Cs2GeF6 (space group Fm-3m)
functional: r2SCAN+rVV10, quasi-harmonic to first order
average linear CTE at 300 K (r2SCAN): 42.5 ×10⁻⁶ K⁻¹
r2SCAN-calculated mean Grüneisen constant at 300 K: 1.45

BaCuCrS3 (space group Cmcm)
functional: r2SCAN, quasi-harmonic to first order
average linear CTE at 300 K (r2SCAN): 15.0 ×10⁻⁶ K⁻¹
average linear thermal expansion coefficient from 300 to 1000 K calculated with r2SCAN: 15.9 ×10⁻⁶ K⁻¹
r2SCAN-calculated mean Grüneisen constant at 300 K: 1.57
r2SCAN thermal pressure coefficient at 300 K: 2.99 MPa/K